Task: estimate the rev-vdW-DF2 result for an ordered monolayer of the phosphonic acid C12H27O3P (R-PO(OH)2 → RPO3H* + H*, R = dodecyl, H* on a surface anion) on bare hexagonal La2O3(0001) (areal density 4.99 nm⁻², 2-molecule supercell) (remark: this kind of calculation missed its lab check; such tilts were far too large; protons moved, so the layer isn't quite the equation's product; includes a rearrangement of the surface).
Answer: mean tilt angle θ of the tails relative to the surface normal 19 degrees